[HSE12s+SOC] ScPtAl (Pnma): electronic DOS in a window of about ±0.4 eV centered on the Fermi energy = 0.391 states/eV per atom
[HSE12s] Mg3Y3Ir2Au, (10-10)-oriented slab, ~13 Å thick, indexed on the ordered crystal's axes: electronic DOS in a window of about ±0.2 eV centered on the Fermi energy = 0.546 states/eV per atom
[DFT-HSE06] Mg4Ag3Ga (P4/mmm, no. 123), Zn_Ag (site 2 of 2), 1/12 substitution (remark: doubtful): substitution energy = 0.52 eV
[r²SCAN+SOC] HfNb2B4(100) surface (Immm, no. 71), t_film = 7.9 Å: WF = 4.02 eV
[DFT (LDA)] Ti2AgAl3 (Cmmm, no. 65) (remark: doubtful: it includes the strain energy of another functional's geometry): heat of formation = -0.36 eV per atom
[HISS] orthorhombic LaYO3: calculated maximum gap around the Fermi energy = 7.189 eV, calculated gap between the highest occupied and lowest unoccupied levels = 7.189 eV
[DFT-HSE06] CaTl2Br4(100) surface (C2/m, no. 12), t_film = 6.1 Å: CBM depth below vacuum = 2.54 eV
[MS-PBEl] Hf2Ir5Pt (Pbam, no. 55): electronic DOS in a window of about ±0.4 eV centered on the Fermi energy = 0.585 states/eV per atom
[DFT-r2SCAN] Nb3Ru, (010)-oriented slab, t_film ≈ 9 Å, surface ∥ parent {110}_cubic, outermost Nb → Mo (remark: doubtful): electronic DOS in a window of about ±0.2 eV centered on the Fermi energy = 0.983 states/eV per atom
[DFT-PBEsol] Ruddlesden–Popper Sr3V2O7 (I4/mmm), K substituting for Sr (9-fold site), 1 in 12: electronic DOS in a window of about ±0.4 eV centered on the Fermi energy = 0.315 states/eV per atom, spin polarisation near the Fermi level = 5.64 %, total magnetic moment per cell = 1.054 Bohr magnetons, largest local spin magnetic moment μ_spin = 0.177 Bohr magnetons
[DFT-HSE06] Zn6S5Se (Pm, no. 6), neutral Vac_S (site 5 of 5), 24-atom simulation cell, with respect to the elemental phases (remark: doubtful: it includes the strain energy of another functional's geometry): energy of formation = 3.84 eV
[DFT-PBEsol] MoRuIrO6 (P3m1, no. 156), neutral Vac_Ru, periodic cell with 36 atoms: electronic DOS in a window of about ±0.4 eV centered on the Fermi energy = 0.381 states/eV per atom, spin polarisation near the Fermi level = 5.73 %, total magnetic moment per cell = 5.272 Bohr magnetons, largest local spin magnetic moment μ_spin = 1.151 Bohr magnetons
[TM] Ni6Sn7Bi (Pm), Ga substituting for Sn (site 5 of 7), 1 in 14 (remark: doubtful: it includes the strain energy of another functional's geometry): substitution energy = 0.24 eV
[vdW-DF3-opt1] Ti2RuRh (Fm-3m), (110) surface, 4.3 Å film: WF = 4.44 eV
[OFR2] ZrTaSnSe6 (Cm, no. 8) (remark: doubtful: it includes the strain energy of another functional's geometry): heat of formation = -0.88 eV per atom
[DFT-PBEsol] Y4Ag (I4/mmm, no. 139), neutral Vac_Ag, periodic cell with 25 atoms: electronic DOS in a window of about ±0.4 eV centered on the Fermi energy = 1.457 states/eV per atom